Formula; Space group; Case; Theory; Remark; Result; experimental value
1T-HfS2; P-3m1; +3% biaxial strain in the (0001) plane; PBE+D3(BJ); -; "unit-cell edge length a 3.706 Å; c-axis lattice parameter 5.683 Å; density 5.958 g/cm^3; average nearest-neighbor distance 2.559 Å; shortest S–X distance (X in the first shell) 2.559 Å; maximum first-shell bond length around sulfur 2.559 Å"; "unstrained HfS2 (1T, P-3m1): a = 3.63 Å; unstrained HfS2 (P-3m1): density = 6.03 g/cm³"
hexagonal ZnMg₁₄Sb; P-6m2, #187; -; PBEsol; -; mean atomic volume 21.8 Å³ per atom; -
tetragonal hafnium germanate (HfGeO₄); P-42₁m, #113; -; HSE06; -; calculated min. direct gap 4.057 eV; -
hexagonal ScInS₃; P6₃/mmc, #194; -; PBEsol; -; directionally averaged hole effective mass (harmonic mean) 0.260 m_e; -
Ti2SiGe; C2/m; -1.2% biaxial strain in the (010) plane; RPBE; -; DOS near EF (about ±0.2 eV) 0.500 states/eV per atom; -
monoclinic AlIn₇N₈; Pm, #6; (001)-plane biaxial strain: +0.5%; PET-OMAD-S (machine-learned potential); -; mean atomic volume 14.9 Å³ per atom; -
Mo3Fe3Ge2; Pmmm; -4.5% uniaxial strain along [100]; LDA; doubtful; "DOS near EF (about ±0.2 eV) 0.947 states/eV per atom; spin polarization around the Fermi energy -11.15 %; maximum site-projected spin moment 2.145 μB"; -
GaAl2BSb4; Pm; -; MACE-MPA-0+D3(BJ) (machine-learned potential); -; ΔEf 0.11 eV atom⁻¹; -